Simulation summary

Task: estimate the HSE06 hybrid DFT result for interstitial H near the interface of Si3N4 on Si(111) (0.9 Å into the amorphous Si3N4 from interface 1, bonded to 1 N at charge +1, bonded to 1 N at charge -1) (remark: one site in one model; the H stays a proton, with its electrons on the stack's own atoms; this method missed its lab check).
Answer: effective electron correlation energy, U_eff, of the defect in charge state 0 -0.87 eV

Q: What does one-shot HSE06 on r²SCAN+rVV10 orbitals and geometries give for the 6-cation-layer CeO$_{2}$(100) slab (fluorite, Fm-3m) in vacuum (with 3 adsorbed HF per face in a 29 Å² surface unit cell) (remark: not checked against measurements; some molecules are loosely bound and turn easily; sensitive to the arrangement of H)?
A: The ionisation energy change ΔIE from the bare film (bulk band-edge reference, two-face average) is 0.11 eV.

Task: estimate the r²SCAN + T-matrix and Boltzmann transport result for S on Sb's site in zinc-blende GaSb (F-43m) (charge +1, no free-carrier scattering, 1e20 defects/cm³, 300 K, relaxation-time approximation) (remark: this method missed its lab check on dopants that give free carriers; the defect's scattering is probably a little low).
Answer: phonon frequency at 50% cumulative lattice thermal conductivity 1.1 THz and phonon mean-free-path threshold below which 50% of heat conduction occurs 560 nm

Q: What does HSE06 ΔSCF give for a Ge atom (bonded to 5 O at 1.78 to 1.88 Å; 1.9 Å from the defect's centre; 5.0 Å into the amorphous GeO2 from the interface) at an O dangling bond (backed by one Ge) (charge -1; 4.4 Å into the amorphous GeO2 from the interface) in a stack of GeO$_{2}$ on (001) germanium (model 2) (remark: atoms' shifts narrowly missed their lab check; one small model of the interface)?
A: The Ge 2p core-level shift (CLS) referenced to the same atom in the defect-free cell is -1.21 eV.

Q: What does optB88-vdW//rev-vdW-DF2 give for the reaction TaH3(NH3)Cp2* → TaH2(NH3)Cp2* + H* on N-terminated ε-TaN(10-11) (remark: this method puts whole depositions too far uphill; an adsorbate's ring lies on the surface, and has nearly left its metal)?
A: The reaction energy with each species adsorbed separately is -1.43 eV.

Task: estimate the rev-vdW-DF2 result for the band of the Hf-O stretch of OH bonded to two Hf (the higher in wavenumber of 2 such; 2 modes per cell) at the reacting site after the step O-HfCl3* + H2O → O-HfCl2(OH)* + HCl (earlier: HfCl4 binds at O-H and loses Cl as HCl) on HfO$_{2}$ (amorphous, surface OH: 6.7 nm⁻²) (cell area 1.2 nm²) (remark: one small patch, and a learned potential made the glass; the product may have lower forms).
Answer: bond length averaged over the stretching bonds 2.107 Å

Task: estimate the ωB97M-V//r²SCAN+rVV10 result for the reaction O-GaEt2* + O3 → O-GaEt(OOOEt)* (oxidant's insertion; following O-H* + GaEt3 → O-GaEt2* + C2H6; the grafted Ga is bonded to one O and one OH of the surface) on hydroxylated beta-Ga$_{2}$O$_{3}$ (010) surface with 5.8 terminal and 5.8 bridging OH groups per square nanometre (1.37 nm² surface cell) (remark: not checked against measurements; an electron probably moves on adsorption; its electronic state is in doubt; the surface has already gained unpaired spins).
Answer: adsorption energy of the reactant before it reacts (negative values mean binding) -1.26 eV

Task: estimate the DFT (PBEsol) result for As substituting for Si at the coincidence interface of Pnma NiSi(010) with Ta-terminated WC-type TaN(0001) (one solute atom per 1.42 nm², matched at 5:19 surface cells, rotated by 7.4°, TaN strained by 3.5% and -3%) (remark: not checked against measurements; an idealized interface, with no sites tried inside the TaN).
Answer: minimum segregation energy over all sites, relative to a substitutional site in bulk NiSi (negative if bound) -0.28 eV

Q: What does optB88-vdW//rev-vdW-DF2 give for the reaction Cu(P(CH3)3)(Cp)* → Cu(cyclo[CCHCHCHCH])(P(CH3)3)* + H* on Al/Cu-terminated η2-CuAl(001) (axes b < c < a) (remark: the same calculation in rev-vdW-DF2 missed its lab check)?
A: The forward barrier E$_{a}$,fwd, referenced to the adsorbed reactant is 1.12 eV and the transition-state energy referenced to the vapor-phase reactant is -0.94 eV.

Q: What does HSE06 (relaxed in HSE06) give for interstitial O in amorphous In-Ga-Zn oxide (In:Ga:Zn = 2:3:1) (at a site where it rests at charge 0 as a peroxide ion, with O bonded to Ga at 1.90 Å, In at 2.16 Å, and O bonded to Ga at 1.94 Å, Zn at 2.18 Å) (remark: a learned potential made the glass; not checked against measurements, and a related check on crystals missed; one site in one model; includes a lasting rearrangement of the glass)?
A: The transition level ε(-1/0) measured down from the CBM is 1.07 eV, the transition level ε(-2/-1) measured down from the CBM is 1.73 eV, the transition level ε(-2/0) measured from the VBM is 1.24 eV, the transition level ε(-1/0) measured from the VBM is 1.57 eV and the transition level ε(-2/-1) measured from the VBM is 0.91 eV.

Q: What does r²SCAN on HSE06 geometries give for the $\mathrm{Zn_{Al}}$–$\mathrm{Va_{Al}}$ pair in sapphire (Al$_{2}$O$_{3}$) (charge -1, spin 3/2, about C1 symmetry, nucleus: Zn with 6 O at 1.93 to 2.18 Å, part of the defect, 4.69 Å from the atom with the most spin) (remark: the ground state is unsure; the isotropic part lacks core polarization)?
A: The a$_{iso}$(⁶⁷Zn) is -10.7 MHz and the ⁶⁷Zn anisotropic hyperfine constant b (A∥ = a + 2b) is 2.75 MHz.

Task: estimate the r²SCAN+rVV10//rev-vdW-DF2 result for the reaction Pt(CH3)2(cod)(g) → Pt(s) + 11/2 C(s) + 9/2 CH4(g) (cod: 1,5-cyclooctadiene) (remark: this method missed its lab check, putting depositions too far uphill).
Answer: ΔE$_{elec}$ of reaction -4.66 eV, reaction free energy at 200 °C with each gas at 1 bar -7.12 eV, reaction free energy at 300 °C with each gas at 1 bar -7.57 eV and reaction free energy at 400 °C with each gas at 1 bar -8.02 eV

Q: What does HSE06 ΔSCF give for a Si atom (bonded to 1 O at 1.70 Å and 2 Si at 2.42 to 2.43 Å; 0.0 Å from the defect's centre; 0.1 Å into the Si from the Si/SiO2 interface at the channel's lower face) at a Si dangling bond (backed by two Si and one O) (charge -1; 0.1 Å into the Si from the Si/SiO2 interface at the channel's lower face) in a stack of (001) silicon with Hf$_{0.5}$Zr$_{0.5}$O$_{2}$ over an interlayer of SiO$_{2}$ (remark: atoms' shifts narrowly missed their lab check; one small model of the interface; the frozen core made Si's shifts 12% too large in test molecules)?
A: The Si 2p CLS vs. the average BE inside defect-free Si is -0.57 eV.

Q: What does r2SCAN meta-GGA give for an O atom (bonded to 2 In and 1 Zn at 1.91 to 2.12 Å) in a-In–Ga–Zn–O with cation ratio In:Ga:Zn = 3:1:1 (non-defective cell, melt-quench realization 6) (remark: such values missed their lab check; a learned potential made the glass)?
A: The electric quadrupole coupling constant C_Q of the O-17 nucleus is 4.28 MHz and the quadrupole asymmetry parameter η is 0.47.

Task: estimate the r2SCAN meta-GGA result for a regular Si-N bond near the interface of nitrided SiO$_{2}$ on Si(001) (1.5 Å into the amorphous SiO2 from interface 1, total charge 0, reaction: Si-N + HCl → Si-Cl + H-N) (remark: one path at one site in one model; may include a change elsewhere in the stack; not checked against measurements).
Answer: activation barrier in the forward direction 2.83 eV, back-reaction barrier, E$_{b}$,rev 2.30 eV and reaction energy 0.52 eV

Q: What does HSE06 on r²SCAN geometries give for an O atom (bonded to 1 Ga and 3 Zn; 3.72 Å from the defect) at interstitial H (charge -1; as H on metal; nearest metals Ga at 1.6 Å, Zn at 1.8 Å, Ga at 3.0 Å, Ga at 3.1 Å and Ga at 3.2 Å) in amorphous ternary oxide containing gallium and zinc in a mole ratio of 2 to 1 (remark: such values missed their lab check; a learned potential made the glass; usually not the lowest form at this charge; includes a lasting rearrangement of the glass; the sign means little, as η is near 1)?
A: The electric quadrupole coupling constant C_Q of the O-17 nucleus is -3.32 MHz.

Task: estimate the harmonic transition-state theory on optB88-vdW//rev-vdW-DF2 result for HCHO* dissociation to CH$_{2}$* and O* on Ru(0001) with 1.9 preadsorbed methylcyclopentadienyl groups per nm² (surface cell area 1.59 nm²) (remark: the same calculation in rev-vdW-DF2 missed its lab check on clean surfaces' barriers; any barrier to entering the layer is left out).
Answer: log10 of the reactive sticking coefficient at 300 °C, neglecting site blocking by the layer 0.0

Task: estimate the ωB97X-D3(BJ) result for the pre-reaction complex of the gas-phase ligand exchange IrCl3 + AlH(CH3)2 → IrHCl2 + Al(CH3)2Cl (S = 1).
Answer: Al–Cl separation for the bond created by the reaction 2.28 Å and Al-Cl MBO (bond formed on reaction) 0.71

Q: What does r²SCAN on r²SCAN+rVV10 geometries give for a surface N atom (bonded to 5 Ti, and to Si of the adsorbate; 0.3 Å above the adsorbate-free surface's top heavy atom) beside the adsorbed product of the step SiMe3(NHSiMe3) → SiMe3* + NHSiMe3* on clean (100) surface of TiN (coverage 0.86 × 10¹⁴ cm⁻²) (remark: the program warned about the relaxation's electronic state; the product may have lower forms)?
A: The ground-state QTAIM charge of N is -2.09 e and the atoms-in-molecules (AIM) charge on N with the core vacancy present and its charge counted is -1.66 e.

Task: estimate the rev-vdW-DF2 result for the band of the Si-O stretch of OH bonded to Si (mixed with the motion of the slab's own bonds; bend of OH bonded to Si; 5 modes per cell) at the reacting site before the step O-H* + HfCl4 → O-HfCl3* + HCl on SiO$_{2}$ (amorphous, surface OH: 4.1 nm⁻²) (cell area 1.5 nm²) (remark: not checked against measurements; one small patch, and a learned potential made the glass).
Answer: I$_{IR}$ per cell (E ⊥ surface) 220 km/mol

Q: What does r2SCAN meta-GGA give for Si on Mo's site in Mo (Im-3m) (108-site supercell)?
A: The net Bader charge of silicon is -0.55 e, the minimum Si-Mo distance is 2.74 Å, the Si off-site displacement is 0.00 Å, the number of atoms in the first coordination shell around Si is 8, the relaxation volume is -3.1 Å3 and the mean diagonal elastic dipole component (P$_{11}$ + P$_{22}$ + P$_{33}$)/3 is -5.3 eV.

Q: What does r2SCAN meta-GGA give for $\mathrm{Sb_{Hf}}$ in hafnon (HfSiO$_{4}$) (μ$_{tot}$(q = -3) = 0 μB, μ$_{tot}$(q = -4) = 1 μB) (remark: one charge is never the lowest (negative U); from an extrapolated curve; such values missed their lab check)?
A: The Franck–Condon relaxation energy in charge state -4 after a vertical transition from charge state -3 is 1.17 eV and the dimensionless Huang–Rhys coupling constant S for the defect relaxing in charge state -4 from its charge -3 geometry is 38.

Q: What does PBEsol on r²SCAN geometries give for $\mathrm{Ti_{i}}$ migration in ZrSi$_{2}$ (zirconium silicide) (Cmcm) (axis convention c < a < b) (remark: not checked against measurements)?
A: The migration energy along [100] is 1.75 eV, the in-plane migration barrier, (010) plane is 1.86 eV, the upper bound on the migration barrier for three-dimensional diffusion is 4.38 eV and the transition-state solution energy of Ti, highest saddle, vs. elemental bulk Ti is 3.54 eV.

Task: estimate the r²SCAN+rVV10 result for the etch step (*Si)SiCl3 + HCl(g) → *SiH + SiCl4(g) (HCl breaking the last Si-Si back bond; once the site has reacted with 2 HCl) on Si$_{0.5}$Ge$_{0.5}$(100)-2×1 with one Cl saturating the dangling bond of each dimer atom (at the Si initially coordinated to three Cl (2.04, 2.04, 2.04 Å) and one Si (2.38 Å), cleavage of its 2.38 Å bond, 1.22 nm² surface cell) (remark: not checked against measurements; includes the strain of a crowded layer; may include the relief of strain in an etched pit; one random arrangement of the alloy).
Answer: E$_{rxn}$ (non-interacting products minus non-interacting reactants) -1.31 eV, reaction energy before product desorption (relative to isolated reactants) -1.70 eV and desorption energy E$_{des}$ of the volatile product 0.40 eV

Q: What does r2SCAN meta-GGA give for a Zn atom (with a share of the trapped electrons; neighbours O at 1.96, 2.06 and 2.15 Å; nearest metal Ga at 2.43 Å; 6.21 Å from the defect) at interstitial H (charge -1; as a hydroxyl; nearest metals Ga at 2.3 Å, Zn at 2.4 Å, Zn at 2.6 Å, Zn at 2.7 Å and Zn at 3.0 Å) in amorphous ternary oxide containing gallium and zinc in a mole ratio of 1 to 2 (remark: not checked against measurements; a learned potential made the glass; metals trap two of the electrons, and in HSE06 such forms are almost never as stable as charge +1; includes a lasting rearrangement of the glass; without the cell's charged background, about 0.2 eV higher per unit of positive charge; with the core hole its sign may differ)?
A: The ΔE$_{B}$(Zn 1s, initial state) with respect to the pristine-film Zn average is 0.16 eV and the Zn 1s BE shift (initial state only, same atom, defective minus pristine) is 0.36 eV.

Q: What does CCSD(T)//ωB97X-D3(BJ) give for the gas-phase formation of WO$_{2}$(OH)$_{2}$ and HCl from WO$_{2}$(OH)Cl and H$_{2}$O by protonolysis (remark: the same calculation in ωB97M-V missed its lab check on activation energies; its basis overbinds saddles with such heavy atoms, so the barrier is probably too low)?
A: The enthalpy of the singlet transition state relative to the separated reactants at 298 K is 37.7 kJ mol⁻¹.

Task: estimate the optB88-vdW on rev-vdW-DF2 geometries result for an ordered monolayer of the alkyne C20H38 (R-C≡CH → RCC* + ½ H2, R = octadecyl) on pristine Co(0001) (molecular coverage 4.76 nm⁻², 1 per periodic cell) (remark: not checked against measurements).
Answer: per-molecule reaction energy ΔE$_{r}$ (from the uncoated surface and gaseous reactant, ΔE$_{r}$ < 0 favorable) -3.92 eV

Q: What does r²SCAN ΔSCF on r²SCAN+rVV10 geometries give for a surface O atom (bonded to Ir, and to Ti of the adsorbate; 0.8 Å above the adsorbate-free surface's top heavy atom) beside reacted TiBr4 (split into Br3Ti (on Ir and O) and Br (on Ir)) on Ir(111)-(2×2) with 0.25 ML of O in fcc sites (coverage 0.98 × 10¹⁴ cm⁻²) (remark: its lab check passed, but had no case like this; other products may be lower)?
A: The O 1s core-level binding energy (CLBE, Fermi-level reference, aligned to one measured peak) is 529.21 eV.

Task: estimate the finite-field PBEsol result for those unreacted Ge-H bonds that were held in place (9 per cell) around the step SiH2Cl2(g) → SiHCl2* + H* (at two bonded surface atoms (bare Ge and bare Ge)) on otherwise H-terminated Ge(110) (cell area 1.4 nm²) (remark: not checked against measurements; the product may have lower forms; each bond is taken as a local mode).
Answer: summed IR stretch intensity (after the step, E ⊥ surface) 97 km/mol

Q: What does r2SCAN meta-GGA give for the $\mathrm{Va_{N}}$–$\mathrm{H_{i}}$ pair in wurtzite AlN (P6$_{3}$mc) (charge -2, Cs symmetry, local vibrational mode: the 2nd highest of 3)?
A: The harmonic vibrational wavenumber is 1451 cm^-1 and the harmonic frequency with the defect's H replaced by D is 1059 cm^-1.

Q: What does one-shot HSE06 on r²SCAN+rVV10 orbitals and geometries give for an isolated slab with 6 metal-atom layers built from bulk P42/nmc ZrO$_{2}$ in the (101) orientation (indexed on a 3.6 × 3.6 × 5.2 Å cell, bare, doped with 1 N for O and 1 F for O per 45 Å² cell, dopants in the second cation layer) (remark: not checked against measurements; the k-mesh can miss a band edge)?
A: The ionization energy (IE) on the side nearer the dopant atoms is 7.32 eV, the VBM depth below the far-side vacuum level is 7.89 eV, the electron affinity of the surface near the dopants is 2.14 eV, the electron affinity E$_{ea}$ of the film face away from the dopants is 2.71 eV and the calculated energy band gap (counting any surface states) is 5.18 eV.

Task: estimate the optB86b-vdW on r²SCAN geometries result for $\mathrm{Au_{i}}$ migration in Ti$_{2}$AlC (titanium aluminum carbide) (P6$_{3}$/mmc) (remark: not checked against measurements).
Answer: in-plane migration barrier, (001) plane 0.25 eV, upper bound on the migration barrier for three-dimensional diffusion 8.42 eV and transition-state solution energy of Au, highest saddle, vs. elemental bulk Au 0.44 eV